First-principles data

PET-OMAD-S+D3(BJ) (machine-learned potential) run on Y2GeI2 [R-3m], neutral Ge vacancy, 35-atom cell, from the pure elements finished: defect formation energy = 2.83 eV
optB88-vdW run on Se8 Ta1 Ti3 [P-3m1], neutral V_Ti defect (site 1 of 2), 36-atom supercell, elemental reference states (remark: doubtful: it includes the strain energy of another functional's geometry) finished: defect formation energy = 5.43 eV